First-principles data

formula & system & functional & remark & result \\
\hline
amorphous InGaZnO4 (cooled at 3 K/ps) & In atom (bonded to 5 O at 2.06 to 2.31 Å) (the lower in coupling of 2 such), defect-free, quenched sample 5 & DFT-r2SCAN & such values missed their lab check, which had only other elements; a learned potential made the glass & quadrupole coupling constant C_Q of ¹¹⁵In 198 MHz; EFG asymmetry parameter η 0.38 \\
In$_{2}$O$_{3}$ in the amorphous phase & In atom (bonded to 5 O; 3.18 Å from the defect) at an O vacancy (charge +2; the missing O was bonded to 3 In; nearest metals In at 2.2 Å, In at 2.4 Å, In at 2.6 Å, In at 3.2 Å and In at 3.6 Å) & LAK on r2SCAN geometries & such values missed their lab check, which had only other elements; a learned potential made the glass & quadrupole coupling constant C_Q of ¹¹⁵In 268 MHz \\
non-crystalline In-Zn oxide of metal composition In:Zn = 2:1 & In atom (bonded to 6 O; 3.69 Å from the defect) at an O vacancy holding one H (charge -1; as H on metal; the missing O was bonded to 3 In; nearest metals In at 1.5 Å, In at 2.1 Å, In at 2.4 Å, Zn at 2.4 Å and In at 3.6 Å) & DFT-r2SCAN & such values missed their lab check, which had only other elements; a learned potential made the glass; it may ionize in a larger cell; metals trap two of the electrons, and in HSE06 such forms are almost never as stable as charge +1; includes a lasting rearrangement of the glass & quadrupole coupling constant C_Q of ¹¹⁵In 198 MHz; EFG asymmetry parameter η 0.60 \\
a-In–Ga–Zn–O with cation ratio In:Ga:Zn = 2:1:1 & In atom (bonded to 5 O and 1 H; to 6 O without the defect; 1.83 Å from the defect) at interstitial H (charge -1; as H on metal; nearest metals Zn at 1.6 Å, In at 1.8 Å, In at 3.2 Å, In at 3.4 Å and Ga at 3.5 Å) & HSE06 on r2SCAN geometries & such values missed their lab check, which had only other elements; a learned potential made the glass; usually not the lowest form at this charge; includes a lasting rearrangement of the glass & quadrupole coupling constant C_Q of ¹¹⁵In -129 MHz \\
a-In–Ga–Zn–O with cation ratio In:Ga:Zn = 3:1:1 & In atom (bonded to 7 O; 3.68 Å from the defect) at an O vacancy holding one H (charge -1; as H on metal; the missing O was bonded to 2 In and 2 Zn; nearest metals Ga at 1.6 Å, In at 1.6 Å, Zn at 2.1 Å, Ga at 3.2 Å and Zn at 3.4 Å) & DFT-r2SCAN & such values missed their lab check, which had only other elements; a learned potential made the glass; it may ionize in a larger cell; metals trap two of the electrons, and in HSE06 such forms are almost never as stable as charge +1; the sign means little, as η is near 1 & quadrupole coupling constant C_Q of ¹¹⁵In -184 MHz; EFG asymmetry parameter η 0.99 \\
a-In–Ga–Zn–O with cation ratio In:Ga:Zn = 2:2:1 & In atom (bonded to 6 O at 2.03 to 2.42 Å), non-defective cell, melt-quench realization 5 & r2SCAN with semicore states & such values missed their lab check, which had only other elements; a learned potential made the glass & quadrupole coupling constant C_Q of ¹¹⁵In -376 MHz \\
non-crystalline In-Ga oxide of metal composition In:Ga = 1:1 & In atom (bonded to 6 O; 3.91 Å from the defect) at an O vacancy (charge +2; the missing O was bonded to 1 In and 2 Ga; nearest metals Ga at 1.7 Å, Ga at 1.8 Å, In at 2.1 Å, Ga at 3.0 Å and Ga at 3.2 Å) & DFT-r2SCAN & such values missed their lab check, which had only other elements; a learned potential made the glass & quadrupole coupling constant C_Q of ¹¹⁵In 274 MHz; EFG asymmetry parameter η 0.51 \\
a-In–Ga–Zn–O with cation ratio In:Ga:Zn = 10:1:1 & In atom (bonded to 5 O; 2.62 Å from the defect) at interstitial H (charge -1; as a hydroxyl; nearest metals In at 2.6 Å, In at 2.6 Å, In at 2.8 Å, In at 2.9 Å and In at 3.0 Å) & DFT-r2SCAN & such values missed their lab check, which had only other elements; a learned potential made the glass; it may ionize in a larger cell; metals trap two of the electrons, and in HSE06 such forms are almost never as stable as charge +1; includes a lasting rearrangement of the glass & quadrupole coupling constant C_Q of ¹¹⁵In 261 MHz; EFG asymmetry parameter η 0.66 \\
a-In–Ga–Zn–O with cation ratio In:Ga:Zn = 3:2:1 & In atom (neighbours O at 2.12, 2.12, 2.14, 2.14 and 2.16 Å; nearest metal Zn at 3.07 Å; 2.2 Å from the defect) at an O vacancy (charge +2; the missing O was bonded to 2 In and 1 Ga; nearest metals In at 2.2 Å, Ga at 2.3 Å, In at 2.6 Å, In at 3.0 Å and Ga at 3.4 Å) & HSE06 on r2SCAN geometries & such values missed their lab check, which had only other elements; a learned potential made the glass & quadrupole coupling constant C_Q of ¹¹⁵In 278 MHz; EFG asymmetry parameter η 0.57 \\
amorphous In-Ga-Zn oxide (In:Ga:Zn = 4:2:3) & In atom (bonded to 5 O at 2.05 to 2.25 Å) (the lower in coupling of 2 such), defect-free, quenched sample 6 & DFT-r2SCAN & such values missed their lab check, which had only other elements; a learned potential made the glass & quadrupole coupling constant C_Q of ¹¹⁵In 139 MHz; EFG asymmetry parameter η 0.40 \\
a-In–Ga–Zn–O with cation ratio In:Ga:Zn = 2:1:2 & In atom (with a share of the trapped electrons; neighbours O at 2.16, 2.17, 2.20 and 2.25 Å; H at 2.32 Å; nearest metal In at 2.88 Å; 2.04 Å from the defect) at an O vacancy holding one H (charge -1; as H on metal; the missing O was bonded to 2 In, 1 Ga and 1 Zn; nearest metals Zn at 1.9 Å, In at 2.0 Å, In at 2.5 Å, Ga at 2.6 Å and Zn at 3.2 Å) & LAK on r2SCAN geometries & such values missed their lab check, which had only other elements; a learned potential made the glass; metals trap two of the electrons, and in HSE06 such forms are almost never as stable as charge +1 & quadrupole coupling constant C_Q of ¹¹⁵In 261 MHz; EFG asymmetry parameter η 0.42 \\
amorphous In-Ga-Zn oxide (In:Ga:Zn = 2:1:3) & In atom (bonded to 6 O at 2.08 to 2.32 Å), defect-free, quenched sample 2 & HSE06 on r2SCAN geometries & such values missed their lab check, which had only other elements; a learned potential made the glass & quadrupole coupling constant C_Q of ¹¹⁵In 207 MHz \\